Simulation summary

According to r2SCAN0, a neutral silicon-on-germanium antisite defect in ordered Sn0.125Si0.375Ge0.5 (space group P-43m, no. 215) (32-atom supercell) has a computed largest energy gap near the Fermi level of 1.576 eV and a computed occupied-unoccupied gap of 1.576 eV.
At the MACE-MPA-0 (machine-learned potential) level, BaAg2Ga (space group R-3m, no. 166) (remark: without LO-TO splitting) shows a highest-frequency Γ mode without LO–TO splitting of 137 cm^-1.
According to r2SCAN meta-GGA, neutral carbon in an interstitial position in hexagonal pentavanadium trisilicide (in the vanadium-rich limit, using a cell of 32 atoms) (remark: doubtful: it includes the strain energy of another functional's geometry) has a formation energy E_f of -2.41 eV.
According to revTPSS, La2PtO4 (space group I4/mmm, no. 139) has a computed band-gap energy of 0.00 eV.
According to DFT (PBEsol), ilmenite-type calcium metastannate has an electron effective mass of 0.37 m₀.
According to rSCAN, SnWO5 (space group Pm, no. 6) (remark: doubtful: it includes the strain energy of another functional's geometry) has a ΔHf of -1.97 eV per atom.
At the DFT-LDA level, a (010)-oriented ordered Sn0.5Si0.5O2 surface (space group Cmmm, no. 65) (9.6 Å slab) shows an E_vac − E_VBM of 7.28 eV.
At the PBE+D3(BJ) level, a neutral Te-on-In antisite in InGa3TeSe3 (space group P3m1) (under -0.75% of biaxial strain in the (0001) plane (on the ordered crystal's own axes), 32-atom cell) shows a mean radial shift ⟨Δr⟩ of the defect's first neighbours (negative if inward) of 0.198 angstrom and a largest displacement of a host atom of 1.128 angstrom.